DFT results

amorphous InGaZnO4, Ga atom (with a share of the trapped electrons; neighbours O at 1.88, 1.91 and 1.93 Å; nearest metal Ga at 2.70 Å; 3.1 Å from the defect) at interstitial H (charge -1; as a hydroxyl; nearest metals Zn at 2.6 Å, Zn at 2.7 Å, In at 2.7 Å, Ga at 3.1 Å and Ga at 3.3 Å) by LAK ΔSCF on r2SCAN geometries (remark: not checked against measurements; a learned potential made the glass; metals trap two of the electrons, and in HSE06 such forms are almost never as stable as charge +1; includes a lasting rearrangement of the glass; without the cell's charged background, about 0.2 eV higher per unit of positive charge) => ΔBE(Ga 2p) relative to the Ga mean in the defect-free film -0.76 eV
I2 stacking fault on (0001) in a random wurtzite Ga0.917In0.083N alloy, no segregation by r2SCAN meta-GGA => normal displacement across the fault (positive for expansion) 0.012 angstrom
conversion of adsorbed NH3 and adsorbed oxygen into adsorbed NH2 and adsorbed OH on Mo(111) by RPBE//rev-vdW-DF2 => Ea relative to separately adsorbed reactants 0.17 eV
BCl3 adsorbed on the Cu(111) surface by detailed balance with unit sticking on optB88-vdW//rev-vdW-DF2 (remark: the same calculation in rev-vdW-DF2 missed its lab check on binding energies) => log10 k_des (s⁻¹) at 200 °C 12.1, log10 k_des (s⁻¹) at 300 °C 12.7, log10 k_des (s⁻¹) at 400 °C 13.1
formation of MoH(O)(BH2O)Cl2 from MoO2Cl2 and BH3 via gas-phase addition by r2SCAN-D4//ωB97X-D3(BJ) (remark: not checked against measurements) => ΔHTS (298 K, singlet, step 2 of 2, vs. separated reactants) -57.1 kJ mol⁻¹
initially bare GaN(10-10), after replacing 4.1 N per nm² by 3 Cl each, removal of one surface atom as GaCl3(g), 0.99 nm² cell by r2SCAN+rVV10 (remark: not checked against measurements; a rebuilt layer, which a real surface needn't reach; an upper bound) => minimum removal energy over the sites sampled, any ligands coming from the surface 2.00 eV
HfO2 + 6.25 at.% Sc + 6.25 at.% Nb (cation basis), orthorhombic Pbca, antipolar, fully relaxed, single Hf28Sc2Nb2O64 SQS by r2SCAN+rVV10 (remark: not checked against measurements) => min(apc, bpc, cpc) 4.979 angstrom, intermediate pseudo-cubic cell parameter 5.039 angstrom, longest pseudocubic lattice parameter 5.209 angstrom
C on Si's site near the interface of nitrided SiO2 on the polar faces of 4H-SiC, 5.8 Å into the 4H-SiC from interface 1, the Si face, (0001), of 4H-SiC against nitrided SiO2, at a site bonded to 4 C by HSE06 hybrid DFT (remark: one site in one model; this method missed its lab check) => A_iso(C-13) at the site of maximum spin density, q = -1 119.4 MHz
Cu2O(100) surface bearing 5.6 bridging OH groups per nm², representing the native oxide of copper, reaction O-H* + AlMe2(OiPr) → O-AlMe2* + iPrOH (AlMe2(OiPr) = isopropoxodimethylaluminium), 1.43 nm² periodic slab, gas held at 10 Pa by transition-state theory on r2SCAN+rVV10 (remark: this method missed its lab check on sticking probabilities) => log10 of the rate constant of the reverse reaction in s⁻¹ at 250 °C 6.8, log10 of the reactive uptake coefficient at 250 °C 0.0
AlF(ads) on CoAl(110), mixed Al–Co termination, surface cell area 0.91 nm² by rev-vdW-DF2 (remark: lies above a mixture of thinner and denser layers in rev-vdW-DF2; the program warned about an electronic state) => φ (coverage 4.4 nm⁻²) 4.31 eV, mean Bader charge per adsorbate at 4.4 per nm² 0.75 e
the reaction Mo(N(CH3)2)(NH2)* → Mo(N(CH3)2)(NH)* + H* on Mo/N-terminated β-Mo2N(001) by harmonic transition-state theory on rev-vdW-DF2 (remark: this method missed its lab check on barriers) => log10 k_fwd (s⁻¹) at 200 °C 2.6, log10 k_fwd (s⁻¹) at 300 °C 4.5, log10 k_fwd (s⁻¹) at 400 °C 5.8, common logarithm of the rate constant of the back reaction in s⁻¹ per site, at 300 °C and unit coverages 1.7
reaction Ni(Me-amd)* + H* → Ni* + HMe-amd* on Ni-terminated δ-Ni2Si(100) (axes b < a < c), HMe-amd: N,N'-dimethylacetamidine, Me-amd: N,N'-dimethylacetamidinate by harmonic transition-state theory on rev-vdW-DF2 (remark: this method missed its lab check on barriers; the saddle is only one stage's, and another may be higher; DFT didn't follow the whole path) => log10(kf/s⁻¹) at 200 °C, per site at unit coverages 5.1, log10(kf/s⁻¹) at 300 °C, per site at unit coverages 6.5, log10(kf/s⁻¹) at 400 °C, per site at unit coverages 7.4, common logarithm of the rate constant of the back reaction in s⁻¹ per site, at 300 °C and unit coverages 8.0
a-SiO2 with a surface Si-CH3 concentration of 4.1 × 10¹⁴ cm⁻², etch step (*O)2Si(CH3)2 + HF(g) → (*O)SiF(CH3)2 + *OH (HF breaking the Si-O back bond), central Si with r(Si–O) = 1.64, 1.65 Å and r(Si–C) = 1.84, 1.85 Å before reaction, scissile bond 1.65 Å, A_cell = 1.45 nm² by HSE06-D3(BJ)//r2SCAN+rVV10 (remark: not checked against measurements; may include the release of crowding strain; one patch of a glass that a learned potential made; one site of one small amorphous model) => reaction energy ΔEr (product relative to isolated reactants) -0.24 eV
single Co adatom on Ru(0001) with 0.25 ML Sn substituted into the top layer by DFT (PBEsol) (remark: the same calculation in r2SCAN+rVV10 missed its lab check on metal adatoms; the added element's arrangement is assumed) => energy of adsorption from the free atom (negative for stable adsorption) -4.451 eV
the gas-phase dissociation nPrNH2 → C2H5 + CH2NH2, parent molecule: propylamine by r2SCAN-D4//ωB97X-D3(BJ) (remark: not checked against measurements) => bond strength (BDE, 0 K) 3.03 eV
SiH3CH2CHCH2* → CH2CHCH2* + SiH3* reaction on silicon-terminated IrSi(011) (axes b < a < c) by optB88-vdW//rev-vdW-DF2 (remark: not checked against measurements; a pose with a barely broken bond is lower) => ΔEr (each adsorbed species calculated separately) -1.18 eV